First-principles data

Crystal, Space group, Method, Formation energy from the elements [eV per atom]
AgZr4Hf, No. 123, PBEsol, -0.04